Y6PtSb2 [P-62m]; r2SCAN+rVV10; NN Y–Pt separation: 2.88 Å; NN Y–Sb separation: 3.20 Å